Computed values

When the point defect In_Hg in Cd2HgS2Se (P3m1, trigonal) (1-in-4 replacement) is calculated with GGA-PBE (remark: doubtful), the substitution energy is -0.48 eV.
When InGa3Al2As2N4 (Cm, monoclinic) is calculated with WC, the calculated band gap is 0.00 eV.